Formula & Space group & System & Functional & Remark & Result \\
\hline
gas-phase reaction ZrI4 + H2S → ZrI3(SH) + HI & - & - & ωB97M-V//PBE0-D3(BJ) & not checked against measurements & molar enthalpy of reaction, Δ_rH_m, at 298 K 50.4 kJ/mol; reaction Gibbs energy, ΔrG, at T = 298 K and p = 1 bar 43 kJ/mol; reaction Gibbs energy, ΔrG, at T = 500 K and p = 1 bar 37 kJ/mol; reaction Gibbs energy, ΔrG, at T = 700 K and p = 1 bar 30 kJ/mol \\
CH3N(CH3)CH(O)CHN(CH3)CH3(ads) on Co(0001) & - & - & optB88-vdW//rev-vdW-DF2 & the same calculation in rev-vdW-DF2 missed its lab check & E_form using CH4, NH3, H2O and H2 gases as references 5.15 eV \\
silicon dangling bond with two Si neighbors and one O neighbor, near the interface of a HfO2/SiO2 bilayer on Si(001) & - & 0.5 Å into the Si from interface 4, the lower (001) face of Si against SiO2, total charge -1, reaction: Si-H + H in a bond of the channel → bare Si + H2 & HISS + transition-state theory with a kT/h prefactor & one path at one site in one model; the bonds that change differ from those named; the products have a lower arrangement; the same calculation in HSE06 missed its lab check & decadic logarithm of the ZPVE-corrected rate constant of the reverse reaction in s⁻¹ at 125 °C 3.3; decadic logarithm of the ZPVE-corrected rate constant of the reverse reaction in s⁻¹ at 400 °C 7.5 \\
aqueous conversion of [Ga(C2HO4)(H2O)5]²⁺ (octahedral, singlet, ligand bound by 1 carboxyl O, protonated at carboxyl O) to [Ga(C2HO4)(H2O)4]²⁺ (octahedral, singlet, ligand bound by 2 carboxyl O, protonated at carboxyl O) & - & balanced by liquid water; ligand, in any protonation state: oxalate & PBE0-D3(BJ)/SMD//B3LYP-D4 with no outer waters & not checked against measurements & ΔG° at 25 °C 1.1 kJ/mol \\
bare Ru(0001) & - & C atom (in C4H10AlO; bonded to 3 H and C; one of 2 alike) of reacted AlMe2(OiPr) (split into C4H10AlO (on Ru) and CH3 (on Ru)), coverage 0.99 per nm² & r2SCAN ΔSCF on r2SCAN+rVV10 geometries & its lab check passed, but had no case like this; other products may be lower; a charge-transfer final state, so the main line may lie higher & Fermi-referenced C 1s XPS binding energy calibrated to a single measured peak 284.91 eV \\
YRh3 & P63/mmc, no. 194 & r2SCAN lattice parameters and atomic positions & DFT (PBEsol) & - & average Fermi velocity 3.40 ×10⁵ m/s \\
gas-phase dissociative ionization e⁻ + GeCl4(NMe3) → GeCl4 + NMe3⁺ + 2 e⁻ & - & - & PBE0-D3(BJ)//ωB97X-D3(BJ) & not checked against measurements & 0 K thermochemical limit for the reaction 7.80 eV \\
pseudomorphic Al film on Ti(0001) & - & - & DFT (PBEsol) & the same calculation in r2SCAN+rVV10 missed its lab check on wetting; the slab's magnetism may be an artefact & energy per atom to add ML 1, referenced to strain-free bulk metal (negative if wetting) -0.79 eV; layer-resolved formation energy per atom, ML 2, relative to unstrained bulk metal -0.03 eV; layer-resolved formation energy per atom, ML 3, relative to unstrained bulk metal 0.03 eV; excess surface energy of the monolayer-covered substrate over the bare substrate, bulk-metal reference -1.73 J/m²; first-layer binding energy per atom with respect to isolated gas-phase atoms (positive if bound) 4.60 eV; energy cost per atom of placing the first monolayer in the second layer, with the substrate's top layer above it 0.31 eV \\
Σ13 (111) twist grain boundary in fcc Rh & - & - & r2SCAN meta-GGA & - & radius of the largest interstitial hole, to the nearest nucleus 1.96 Å \\
initially bare W(110), after adsorbing 3.5 F per nm² & - & 0.85 nm² cell & RPBE//r2SCAN+rVV10 & r2SCAN+rVV10 missed its lab check on level shifts & work function Φ 4.82 eV; shift in work function (ΔΦ) caused by the surface modification 0.17 eV \\
CF3 adsorbed on the clean RuAl(110) surface & - & associative (non-dissociative) adsorption at 1.00 nm⁻² & rev-vdW-DF2 & at best metastable, as a reacted form is lower in r2SCAN+rVV10 & d_min(C_ads-Ru_surf) 2.10 Å \\
Al(C2H5)(hfac) adsorbed on Al-terminated θ-CuAl2(001) & - & hfac: hexafluoroacetylacetonate & rev-vdW-DF2 & this method missed its lab check & formation energy E_f with respect to solid aluminum and gaseous CH4, H2O, HF and H2 6.98 eV \\